DFT results

PBEsol gives the band of the B-O stretch of O bonded to B and Si (mixed with the symmetric B-O stretch of OH bonded to B; one mode per cell) at the reacting site before the step B-O-H* + Hf(NMe2)4 → B-O-Hf(NMe2)3* + HNMe2 (earlier: BCl3 binds at O-H and loses Cl as HCl, then H2O replaces the grafted group's Cl with OH, releasing HCl (twice)) on low-cristobalite SiO₂(101) (single-silanol coverage: 4.9 nm⁻²) (cell area 1.6 nm²) an average interatomic distance in the bonds that stretch of 1.358 Å.
r²SCAN+rVV10 gives the band of the antisymmetric Mo-N stretch of N bonded to C and Mo (mixed with the C-N stretch of N bonded to C and Mo; rock of CH3 bonded to C; one mode per cell) at the reacting site after the step Si-H* + Mo(NtBu)2(NMe2)2 → Si-Mo(NtBu)2(NMe2)* + HNMe2 on Si(100)-(2×1), with one H on each dimer atom (1.2 nm² cell) (remark: the product may have lower forms) an average interatomic distance in the bonds that stretch of 1.755 Å, a bond-projected interatomic force constant in Cartesian coordinates of 36.9 eV/Å² and a weight of the assigned motion in the band of 45 %.
r²SCAN+rVV10 gives the band of the N-H stretch of weakly hydrogen-bonded NH bonded to two Si (one mode per cell) at the reacting site after the step O-H* + SiMe3(NMe2) → O-SiMe3* + HNMe2 on β-Si₃N₄(0001) with OH and NH coverages of 6.0 and 6.0 nm⁻² (cell area 1.5 nm²) (remark: the product may have lower forms) an average interatomic distance in the bonds that stretch of 1.013 Å, a bond-projected interatomic force constant in Cartesian coordinates of 41.1 eV/Å² and a H···O hydrogen bond distance of 2.32 Å.
rev-vdW-DF2 predicts that the band of the Ga-O stretch of OH bonded to Ga (the higher in wavenumber of 2 such; one mode per cell) at the reacting site before the step O-H* + O-AlMe2* → (O)2AlMe* + CH4 (earlier: AlMe3 monomer binds at O-H and loses Me as CH4) on amorphous InGaZnO₄ surface with 6.9 OH groups per nm² (cell area 1.2 nm²) (remark: one small patch, and a learned potential made the glass) has an average interatomic distance in the bonds that stretch of 1.804 Å.